First-principles data

DFT-PBE run on In3SbSe6, sheet, on the lattice of Bi3SbSe6 finished: CBM depth below vacuum = 5.20 eV
PBE+U run on Ho₂MnO₄ in Cmce finished: length of lattice vector a = 5.645 Å, unit-cell parameter b = 11.91 Å, cell length c = 5.700 Å